DFT results

1. BaLaNiBiO6 (space group Cm), Mo substituting for Bi, 1 in 4: SCAN+rVV10 net spin moment of the cell 7.074 μB, largest spin moment on one atom 1.613 μB